We ran r2SCAN+rVV10 on the reaction H* + H* → H2(g) (recombinative desorption) at the two atoms of one dimer (Si-H and Si-H) on H-covered Si(001)-2×1, calculated in a cell of four dimers (1.18 nm² cell) (remark: this method missed its lab check on barriers) and found that its Ea is 2.68 eV and its reverse activation energy from the adsorbed products is 0.51 eV. When the etch step (*O)3Si(OH) + HF(g) + HF(g) → (*O)2SiF(OH) + *OH + HF(g) (HF breaking the Si-O back bond, with a second HF as the proton's relay) on hydroxylated α-cristobalite SiO2(101) with 4.9 single silanols per nm² (1.63 nm² cell) is calculated with rev-vdW-DF2//r2SCAN+rVV10 (remark: r2SCAN+rVV10 missed its lab check on barriers), the Ea from the adsorbed state is 1.38 eV, the transition state energy with respect to the separated reactants is 0.14 eV and the reverse activation energy from the adsorbed products is 0.57 eV. When the reaction Ru(PhEt)(Et-chd) → Ru(PhEt)* + Et-chd (Ru(PhEt)(Et-chd) = (1-ethyl-1,4-cyclohexadiene)(ethylbenzene)ruthenium) on amorphous Si3N4 with 4.3 NH2 and 4.3 NH per nm² (1.16 nm² cell) is calculated with HSE06-D3(BJ)//r2SCAN+rVV10 (remark: r2SCAN+rVV10 missed its lab check on barriers; a lower path may exist; an approximate top, which may be no true saddle; crowded by its periodic images; its edge-sharing tetrahedra may be unusually reactive; one patch of a glass that a learned potential made; the slab has a lower form), the activation barrier relative to the adsorbed state is 1.97 eV. We ran HSE06-D3(BJ)//r2SCAN+rVV10 with a ωB97M-V cluster correction on the reaction H* + H* → H2(g) (recombinative desorption) at two neighbouring atoms of a step's edge (Ge-H and Ge-H) on stepped Si(001)-2x1:H surface, SB steps, no rebonding at the edge (4.73 nm² cell) (remark: r2SCAN+rVV10 missed its lab check on barriers; a spin crossing wasn't calculated; a state with two lone dangling bonds may have a lower, spin-polarized form) and found that its Ea is 2.25 eV and its reverse activation energy from the adsorbed products is 0.31 eV.